Computed values

## C on O's site with added H near the interface of amorphous HfO2 on amorphous InGaZnO4, 6.7 Å into the amorphous InGaZnO4 from interface 1
r2SCAN results
remark: one site in one model; includes a wider rearrangement of the stack; an unsure charge correction; the passivant doesn't stay bonded at the defect; a nearby site is lower; a lower state of another sort isn't counted; not checked against measurements
E<sub>b</sub> (positive if bound) vs. interstitial H 5.8 Å into amorphous InGaZnO<sub>4</sub>, E<sub>F</sub> at the valence band maximum of amorphous InGaZnO<sub>4</sub>: -1.42 eV
H binding energy relative to interstitial H 5.8 Å into a-InGaZnO<sub>4</sub>, positive if bound, E<sub>F</sub> at midgap of a-InGaZnO<sub>4</sub>: -1.42 eV
E<sub>bind</sub> (> 0 if bound) relative to interstitial H 5.8 Å into amorphous InGaZnO<sub>4</sub>, E<sub>F</sub> at CBM (a-InGaZnO<sub>4</sub>): -1.42 eV